First-principles data

Fe2Ru4InGa in P4/mmm was studied in SevenNet-l3i5 (machine-learned potential), where its polycrystalline shear modulus in the Voigt-Reuss-Hill approximation equals 52.20 GPa, its VRH Young's modulus equals 143.7 GPa, its C<sub>11</sub> equals 277.8 GPa, its C<sub>12</sub> equals 135.0 GPa, its C<sub>13</sub> equals 169.2 GPa and its C<sub>33</sub> equals 246.0 GPa. Within r2SCAN+D3(BJ), Sn<sub>5</sub>SSe<sub>8</sub>Te in P3m1 (constrained to the Pt<sub>5</sub>SSe<sub>8</sub>Te lattice) is found to have an electronic DOS in a window of about ±0.4 eV centered on the Fermi energy of 0.169 states/eV per atom. Within SevenNet-l3i5 (machine-learned potential), InZn<sub>3</sub>Y<sub>4</sub> in R-3m (biaxial ε<sub>∥</sub> = +2%, (11-20) plane) is found to have a strain-induced change in total energy of 5.229 meV per atom and a ⟨σ<sub>∥</sub>⟩ (tension positive) of 1.689 GPa. Within r²SCAN, Au<sub>3</sub>FeTi<sub>4</sub> in P4/mmm is found to have an enthalpy of formation of -0.33 eV/atom. ScLa<sub>5</sub>Sb<sub>6</sub> in C2/m was studied in PET-MAD-S 1.6 (machine-learned potential), where its cell volume per atom equals 33.5 A^3/atom. Within LDA, NiAs-type CoAs is found to have an enthalpy of formation of -0.33 eV/atom. As measured, CoAs (Pnma) has a formation enthalpy of -56.9 kJ/mol, or -0.295 eV/atom. HfClI3 in P63mc was studied in evGW0@r2SCAN, where its calculated band gap equals 6.00 eV. Within GGA-PBEsol, SiC in P-3m1 (remark: doubtful) is found to have a calculated E<sub>g</sub>^dir of 2.574 eV. When SiC (3C, F-43m) is measured, the smallest direct gap is 6.0 eV (298 K). Within LDA (VWN), TaV2Ge2 in P4/mbm (+2% uniaxial strain along [100]) is found to have a calculated band gap of 0.00 eV. W2ReSSe5 in Cm (-3% biaxial strain in the (001) plane) was studied in rev-vdW-DF2, where its electronic DOS in a window of about ±0.2 eV centered on the Fermi energy equals 0.335 states/eV per atom, its strain-induced change in total energy equals 22.35 meV per atom and its ⟨σ<sub>∥</sub>⟩ (tension positive) equals -6.354 GPa. Within r²SCAN, Cu<sub>4</sub>BaSe<sub>3</sub> in Cmcm is found to have a cell volume per atom of 20.0 A^3/atom. Within TPSS, NiPd<sub>2</sub>Fe<sub>4</sub>Mn in P4/mmm is found to have an electronic DOS in a window of about ±0.2 eV centered on the Fermi energy of 0.703 states/eV per atom, a spin polarisation in the vicinity of the Fermi level of -47.45 % and a highest spin magnetic moment among all atomic sites of 3.248 μB. Within HSEsol, InSb<sub>4</sub>Te<sub>7</sub> in P-3m1 is found to have an electronic DOS in a window of about ±0.4 eV centered on the Fermi energy of 0.206 states/eV per atom. Within r²SCAN, LaF<sub>3</sub> in P6<sub>3</sub>/m is found to have a polycrystalline shear modulus in the Voigt-Reuss-Hill approximation of 22.46 GPa, a VRH Young's modulus of 59.15 GPa, a C<sub>11</sub> of 62.97 GPa, a C<sub>12</sub> of 42.91 GPa and a C<sub>13</sub> of 37.15 GPa. As measured, LaF3 (P-3c1) has a shear modulus of 46 GPa and a Young's modulus of 120 GPa. Within r²SCAN, Cu<sub>2</sub>Ni<sub>2</sub>NbTi in P-3m1 is found to have an electronic DOS in a window of about ±0.2 eV centered on the Fermi energy of 0.937 states/eV per atom. Within GGA-PBEsol, SnBe<sub>2</sub>GePAs<sub>3</sub> in P1 is found to have a calculated band gap of 0.57 eV.